Simulation summary

crystal & symmetry & method & result \\
\hline
U$_{2}$YCs$_{3}$Te$_{6}$ & C2/m & r²SCAN+rVV10 & valence-band effective DOS at room temperature 6.7e+20 cm^-3; splitting between the top valence band and the next same-spin band 0.00 eV; depth of the opposite-spin valence-band top below the VBM 1.43 eV \\
Ta$_{7}$GdO$_{19}$ & P$\bar{6}$c2 & r2SCAN meta-GGA & DOS effective mass m$_{d}$* of the conduction band 5.2 m₀; 300 K effective density of conduction-band states N$_{C}$ 3e+20 cm^-3; E(next same-spin CB) − E(lowest CB) 0.00 eV; energy offset to the CBM of the other spin channel 0.03 eV; hole effective mass m$_{h}$* 9.7 m₀; valence band DOS mass 10 m₀ \\
Al$_{3}$Au$_{2}$RhZr$_{3}$ & P$\bar{6}$2m & r2SCAN meta-GGA & Zr-site V$_{zz}$ -5.32 ×10²¹ V/m²; asymmetry parameter of the electric field gradient at Zr 0.68; modulus of the zirconium nuclear quadrupole coupling e²Qq/h 22.7 MHz; highest-frequency Zr NQR line 6.32 MHz; Rh-site V$_{zz}$ -6.02 ×10²¹ V/m²; asymmetry parameter of the electric field gradient at Rh 0.00 \\
Fe$_{9}$Zr$_{2}$Sc & R$\bar{3}$m & r2SCAN meta-GGA & average Bader charge of Sc 1.59 e; average Bader charge of Zr 1.37 e; average Bader charge of Fe -0.48 e \\